Simulation summary

Q: What does r²SCAN give for monoclinic Ce(CN2)Cl (space group P21/m, #11)?
A: The m_e* (DOS) is 43 m0, the effective density of states at the conduction band edge at 300 K is 7.2e+21 per cm³, the energy offset of the next same-spin conduction band is 0.00 eV, the density of states effective mass of holes is 43 m0, the effective valence band density of states (300 K) is 7e+21 per cm³ and the splitting between the top valence band and the next same-spin band is 0.00 eV.

Q: What does HSE06 give for tetragonal Cs2Te4O9 (space group I-42d, #122)?
A: The computed band gap is 3.8 eV.

Q: What does r2SCAN+rVV10 give for Rb2ThPuTe4 (space group P2/m)?
A: The d_NN(Th–Te) is 3.14 Å, the d_NN(Pu–Te) is 3.21 Å and the d_NN(Rb–Te) is 3.59 Å.

Task: estimate the r²SCAN result for tetragonal Mg3Ag2Bi (space group P4/mmm, #123).
Answer: V/N 21 A^3/atom

Q: What does r²SCAN give for SrLaGa (space group Pnma)?
A: The Re(ε) at 633 nm is 0.78 and the ε_2 at 633 nm is 22.

Task: estimate the r²SCAN result for TiV4Mo3 (space group P4/mmm).
Answer: interband imaginary permittivity ε″ at 0.5 eV 72, interband imaginary permittivity ε″ at 0.75 eV 53, interband imaginary permittivity ε″ at 1 eV 37, interband imaginary permittivity ε″ at 1.25 eV 30, interband imaginary permittivity ε″ at 1.5 eV 25 and interband imaginary permittivity ε″ at 2 eV 27

Task: estimate the r2SCAN+U result for CoSb2O6 (space group P42/mnm).
Answer: electron band mass 0.29 m0

Task: estimate the r²SCAN result for monoclinic CaMg14Ti (space group Pm, #6).
Answer: V/N 23 A^3/atom

Task: estimate the r²SCAN result for orthorhombic Ti3Nb2B6 (space group Cmmm, #65).
Answer: ΔH_f -0.9 eV/atom

Task: estimate the r²SCAN result for orthorhombic CuGe2As3 (space group Imm2, #44).
Answer: volume-specific absorption cross-section σ_abs/V of a small sphere in H₂O (400–700 nm) 9.3 μm²/μm³ and volume-specific absorption cross-section σ_abs/V of a small sphere in H₂O (700–1350 nm) 3.3 μm²/μm³

Q: What does r²SCAN give for tetragonal Zr5TiPd4 (space group P4/mmm, #123)?
A: The electric field gradient V_zz at Ti is 3.23 ×10²¹ V/m², the quadrupole asymmetry parameter for titanium is 0.00, the modulus of the titanium nuclear quadrupole coupling e²Qq/h is 19.3 MHz and the maximum titanium nuclear quadrupole resonance (NQR) frequency is 4.14 MHz.

Task: estimate the r²SCAN result for NiPt2 (space group Immm).
Answer: Ni 3d projected DOS at the Fermi level (states/eV per Ni atom) 1.25 and Pt 5d projected DOS at the Fermi level (states/eV per Pt atom) 0.81